DFT results

layered antiperovskite Na$_{4}$OI$_{2}$ by r2SCAN → one-dimensional r.m.s. amplitude of vibration of sodium atoms at 298 K 0.148 angstrom, one-dimensional r.m.s. amplitude of vibration of oxygen atoms at 298 K 0.113 angstrom, one-dimensional r.m.s. amplitude of vibration of iodine atoms at 298 K 0.137 angstrom
Ni2FePdO6 in R3, at 600 K by r2SCAN+U → frequency at 50% cumulative lattice thermal conductivity 84 cm^-1, frequency at 90% cumulative lattice thermal conductivity 201 cm^-1
Ca2B2O5 in P21/c, at 300 K by r2SCAN → cutoff frequency for 50% of the phonon heat transport in 100 nm grains 84 cm^-1, cutoff frequency for 90% of the phonon heat transport in 100 nm grains 209 cm^-1
LaCu$_{3}$Te$_{3}$ in R$\bar{3}$ by r2SCAN+rVV10 (remark: without LO-TO splitting) → highest Γ-point phonon frequency 177 cm^-1